DFT results

| Crystal | Space group | System | Method | Remark | Result |
|---|---|---|---|---|---|
| AlAs | - | Al-site vacancy, net spin 2 μB at charge -1 and 1 μB at charge -2 | r2SCAN | the spin is unsure | mass-weighted displacement ΔQ between charge states -1 and -2 2.99 amu^½ Å; maximum atomic displacement between charge states -1 and -2 0.25 Å |
| 4H-SiC | - | complex formed by a vanadium substitutional on Si and a Si antisite on the C site, 4H polytype, charge 0, spin 1/2, on the quasi-cubic site of C and the quasi-cubic site of Si, about C1 symmetry, nucleus: C with 3 Si at 1.85 to 1.86 Å and 1 V at 1.97 Å, 1.97 Å from the atom with the most spin | r2SCAN on HSE06 geometries | in a test radical the isotropic part was over 25% off the all-electron value | ¹³C Fermi contact term a -10.6 MHz; ¹³C anisotropic hyperfine parameter b (A∥ = a + 2b) 2.50 MHz |
| H adatom on Mo(321) precovered with 12.6 NH per nm² | - | 1.11 nm² cell | rev-vdW-DF2 | - | Bader net charge Q_ads -0.39 e; work function change upon adsorption, ΔΦ -0.03 eV; top harmonic vibrational frequency of the adsorbed species 1335 cm⁻¹ |
| polar orthorhombic (Pca21) HfO2 with Y on 6.25% of the cation sites and Ta on 6.25% of the cation sites | - | (001) film at 0% biaxial strain, one quasi-random Hf28Y2Ta2O64 cell, uniform polarization reversal through the tetragonal structure | r2SCAN | not checked against measurements | ferroelectric switching barrier 70.5 meV per formula unit; energy of the polarization-reversed state with respect to the starting state, for a fixed dopant arrangement -3.7 meV per formula unit; half the switched polarization along c 51.2 μC/cm2 |
| amorphous 1:3:2 indium-gallium-zinc oxide | - | Ga atom (bonded to 5 O; 3.10 Å from the defect) at an O vacancy holding two H (charge 0; as two H on metals; the missing O was bonded to 2 Ga and 2 Zn; nearest metals Zn at 1.9 Å, Ga at 2.0 Å, Ga at 2.1 Å, Zn at 2.4 Å and Zn at 3.4 Å) | LAK on r2SCAN geometries | such values missed their lab check; a learned potential made the glass; the sign means little, as η is near 1 | NQCC C_Q for Ga-71 15.9 MHz |
| gas-phase dissociative electron attachment e⁻ + MoCl4(thf)2 → MoCl4(thf)⁻ + THF | - | thf: tetrahydrofuran | ωB97M-V//ωB97X-D3(BJ) | not checked against measurements | thermodynamic threshold (T = 0 K) -1.95 eV |
| InGaZnO₄ | - | knocked-on oxygen atom, layered, Ga/Zn-ordered structure, axes b < a < c, bonded to 2 Ga and 2 Zn, 182-atom cell at 0 K, kicked about 3° off the line of one of its bonds, towards that neighbour, 3° from pointing at a bonded neighbour, 82° from the c axis, on a line that passes 0.1 Å from the Ga atom 1.9 Å ahead | r2SCAN molecular dynamics | this method missed its lab check in oxides; may be off, as a trajectory didn't conserve energy well; from the kinematics of one head-on collision with a free atom | threshold H ion energy for any lasting displacement damage 153 eV; threshold He ion energy for any lasting displacement damage 53.4 eV; threshold B ion energy for any lasting displacement damage 35.5 eV; threshold F ion energy for any lasting displacement damage 34.5 eV; threshold Ar ion energy for any lasting displacement damage 41.9 eV; threshold As ion energy for any lasting displacement damage 59.0 eV |
| cubic Mo₃Al | Pm3̄n, #223 | vacancy-mediated Cr diffusion, on Mo's site, paired with a vacancy of Mo | optB86b-vdW on r2SCAN geometries | - | μ(Cr) at the transition state 0 μ_B |
| β-Si₃N₄(0001) with 6.0 NH₂/nm² and 6.0 NH/nm² | - | band of the rock of NH2 bonded to Si (mixed with the antisymmetric Si-N stretch of NH bonded to two Si; 3 modes per cell) at the reacting site before the step N-H* + Hf(OMe)4 → N-Hf(OMe)3* + MeOH, 1.5 nm² cell | rev-vdW-DF2 | not checked against measurements; less sure, as it couples to atoms that were held | infrared intensity I_⊥ (per cell, field perpendicular to the surface plane) 5.5 km/mol |
| BCl3 adsorbed on α-cristobalite SiO2(101) with 4.9 OCH3 per nm² | - | coverage 0.61 per nm², intact | ωB97M-V//r2SCAN+rVV10 | not checked against measurements; distant slab atoms move, so it may depend on the cell's size; at best metastable, as a reacted form is lower in r2SCAN+rVV10 | adsorption energy E_ads (negative = exothermic) -0.74 eV |
| the reaction Ru(tmm)(CO)2* → Ru(CO)2* + tmm* on Al/Ru-terminated RuAl(110) | - | tmm: trimethylenemethane | harmonic transition-state theory on rev-vdW-DF2 | this method missed its lab check on barriers | log10 of the forward rate constant in s⁻¹ at 200 °C 7.7; log10 of the forward rate constant in s⁻¹ at 300 °C 8.8; log10 of the forward rate constant in s⁻¹ at 400 °C 9.6; log10 of the reverse reaction rate per site in s⁻¹ at unit coverages and 300 °C 9.5 |
| Aurivillius-phase SrBi₂Ta₂O₉ | Cmc2₁, #36 | As substitutional on O, on the 8b site with 1 Ta neighbours at a mean 1.89 Å | r2SCAN with HSE06 band edges | an unsure finite-size correction; the host's gap is unsure; this method missed its lab check | (+7/+5) level relative to the valence band maximum 2.57 eV; (+7/+5) level's depth below the conduction band minimum 1.20 eV |